Q: What does rev-vdW-DF2 give for SiO* → O* + Si* on Ru(10-11) (remark: not checked against measurements)?
A: The energy of reaction with all species adsorbed separately is -0.62 eV.

Q: What does ωB97M-V//r²SCAN+rVV10 give for the reaction O-[C4H12NSi]* + HfCp(OMe)3 → O-Hf(C5H5)(OMe)2* + [C4H12NSi]OMe (HfCp(OMe)3 = (cyclopentadienyl)trimethoxohafnium) at a full inhibitor layer of bis(dimethylamino)dimethylsilane (bound by SiMe2(NMe2)2 + H* → SiC4H12N* + C2H7N; 1.7 per nm²) on a-HfO2 (6.7 OH/nm²) (1.19 nm² supercell) (remark: not checked against measurements; one patch of a glass that a learned potential made)?
A: The ΔE_rxn (separated reactants → adsorbed products) is -0.26 eV and the reaction energy from the separated reactants to the separated products is 0.05 eV.

Task: estimate the RPBE//rev-vdW-DF2 result for the elementary step *CoCl2 + *Si(CH3)3 → *CoCl + *SiCl(CH3)3 on the Co(0001) surface (remark: this method puts whole depositions too far uphill).
Answer: energy of reaction with all species adsorbed separately 0.07 eV

Q: What does optB88-vdW//rev-vdW-DF2 give for the reaction Al(Me-amd)* → Al* + Me-amd* on Ni(111) (Me-amd: N,N'-dimethylacetamidinate) (remark: this method puts whole depositions too far uphill)?
A: The energy of reaction with all species adsorbed separately is 0.87 eV.

Task: estimate the rev-vdW-DF2 result for Ta((CH3)3CN)(NH)* dissociation to Ta(NH)* + (CH3)3CN* on ε-TaN(10-11) (N-terminated) (remark: this method puts whole depositions too far uphill).
Answer: energy of reaction with all species adsorbed separately -0.08 eV

Q: What does optB88-vdW//rev-vdW-DF2 give for the reaction CH3OH* → CH3* + OH* on Ni/Si-terminated NiSi(111) (remark: not checked against measurements)?
A: The energy of reaction with all species adsorbed separately is -2.25 eV.

Task: estimate the r²SCAN+rVV10//rev-vdW-DF2 result for MoO(NH)(OH)* → MoO2(NH)* + H* on the Mo/N-terminated β-Mo2N(001) surface (remark: this method puts whole depositions too far uphill).
Answer: energy of reaction with all species adsorbed separately -0.58 eV

Task: estimate the rev-vdW-DF2 result for the reaction Al(C2H5)3* + ScI3* → Al(C2H5)3I* + ScI2* on the Al/Sc-terminated Al3Sc(111) surface (remark: this method puts whole depositions too far uphill).
Answer: energy of reaction with all species adsorbed separately 1.07 eV

Task: estimate the optB88-vdW//rev-vdW-DF2 result for the reaction CO* → C* + O* on Si-terminated PtSi(011) (axes b < a < c) (remark: not checked against measurements; the surface itself rearranges).
Answer: energy of reaction with all species adsorbed separately 0.82 eV

Q: What does HSE06-D3(BJ)//r²SCAN+rVV10 give for the etch step (*Si)2GeF2 + F(g) → (*Si)GeF3 + *Si• (F• breaking the Ge-Si back bond, from the Ge side; once the site has reacted with 1 F2) on F-terminated Si0.5Ge0.5(100)-(2×1) surface with one F per dimer atom (starting geometry around one Ge atom: Ge-F bonds of 1.72 and 1.77 Å, Ge-Si bonds of 2.39 and 2.40 Å, in a cell of 1.22 nm²) (remark: not checked against measurements; one random arrangement of the alloy; the path was followed in a higher electronic state)?
A: The energy of the product relative to the separated reactants is -2.83 eV.

Task: estimate the RPBE//rev-vdW-DF2 result for the reaction HCl* → Cl* + H* on Mo(321) (remark: not checked against measurements).
Answer: energy of reaction with all species adsorbed separately -2.79 eV

Task: estimate the optB88-vdW//r²SCAN+rVV10 result for the reaction BuNH2 → C4H10N* + H* (by C-H scission, on the surface's metal atoms; BuNH2 = butylamine) on bare TiN(100) surface (1.16 nm² supercell) (remark: not checked against measurements).
Answer: ΔE_rxn (separated reactants → adsorbed products) -0.57 eV

Q: What does rev-vdW-DF2 give for the reaction TaI5* + AlH3* → AlH3I* + TaI4* on Al-terminated Al3Ta(110) (remark: this method puts whole depositions too far uphill)?
A: The energy of reaction with all species adsorbed separately is -1.25 eV.

Task: estimate the ωB97M-V//r²SCAN+rVV10 result for the reaction Ru(tmm)(CO)3 → Ru(tmm)(CO)2* + CO (Ru(tmm)(CO)3 = tricarbonyl(trimethylenemethane)ruthenium) on dried amorphous SiO2, with strained, exposed Si and 1.4 free OH per nm² (1.45 nm² cell) (remark: not checked against measurements; one patch of a glass that a learned potential made; the slab has a lower form).
Answer: ΔE_rxn (separated reactants → adsorbed products) 0.48 eV, reaction energy from the separated reactants to the separated products 0.64 eV and by-product desorption energy 0.16 eV

Q: What does r²SCAN+rVV10 give for the reaction N (adatom) + Si (top layer) → N (top layer) + Si (adatom) (an adatom's exchange into the top layer) on clean Si(001)-2×1 with +3.0% in-plane biaxial strain (2.51 nm² surface cell) (remark: not checked against measurements; a bare dimer is flat rather than buckled in some state; on this stretched face a flat dimer may be lower)?
A: The reaction energy is 0.73 eV.

Task: estimate the optB88-vdW//rev-vdW-DF2 result for RhCl(CO)2* + Si* -> Rh(CO)2* + SiCl* on Rh (111) (remark: this method puts whole depositions too far uphill).
Answer: energy of reaction with all species adsorbed separately -0.26 eV

Q: What does RPBE//rev-vdW-DF2 give for H transfer from adsorbed CH3CHCH3 to the Si/Ti-terminated C54-TiSi2(131) surface (unit cell with a < b < c) to give CH3CCH3* and H* (remark: not checked against measurements)?
A: The energy of reaction with all species adsorbed separately is 0.52 eV.

Q: What does optB88-vdW//rev-vdW-DF2 give for the reaction IrF* → Ir* + F* on Ir(211) precovered with 16.4 B per nm² (1.09 nm² cell) (remark: this method puts whole depositions too far uphill; the surface itself rearranges; an adsorbed state may be short-lived)?
A: The energy of reaction with all species adsorbed separately is -1.00 eV.

Q: What does rev-vdW-DF2 give for the reaction cyclo[CCHCHCHCHCH]* → cyclo[CCCHCHCHCH]* + H* on Mo/Si-terminated tetragonal MoSi2(110) (remark: not checked against measurements)?
A: The energy of reaction with all species adsorbed separately is -0.20 eV.

Q: What does optB88-vdW//rev-vdW-DF2 give for the elementary step AlCl4* → AlCl3* + Cl* at the Al/Rh-terminated (110) surface of RhAl (remark: this method puts whole depositions too far uphill)?
A: The energy of reaction with all species adsorbed separately is -0.33 eV.

Task: estimate the RPBE//rev-vdW-DF2 result for Cl atom transfer from adsorbed SiCl2OCH3 to the Si-terminated NbSi2(10-12) surface, leaving SiClOCH3* (remark: not checked against measurements).
Answer: energy of reaction with all species adsorbed separately 0.08 eV

Task: estimate the RPBE//r²SCAN+rVV10 result for the etch step (*Si)2SiF2 + H2O2(g) → (*Si)SiF2(OH) + *Si(OH) (H2O2 breaking the Si-Si back bond; once the site has reacted with 1 HF) on mono-H-terminated Si(100)-(2×1) (one H bonded to each dimer atom) (1.18 nm² surface cell) (remark: not checked against measurements).
Answer: energy of the product relative to the separated reactants -3.62 eV and reaction energy relative to the separated reactants, at the most favorable site found -3.86 eV

Q: What does rev-vdW-DF2 give for Cl atom transfer from adsorbed Al(CH3)3Cl to the Al-terminated Al3Ti(110) surface, leaving Al(CH3)3* (remark: this method puts whole depositions too far uphill)?
A: The energy of reaction with all species adsorbed separately is -0.26 eV.

Task: estimate the rev-vdW-DF2 result for the reaction Ir(acac)(CO)2* → Ir(CH3C(O)CHC(CH2)O)(CO)2* + H* on Si-terminated IrSi(011) (axes b < a < c) (acac: acetylacetonate) (remark: this method puts whole depositions too far uphill; a bond is so stretched that an adsorbate may be little more than its pieces).
Answer: energy of reaction with all species adsorbed separately -0.28 eV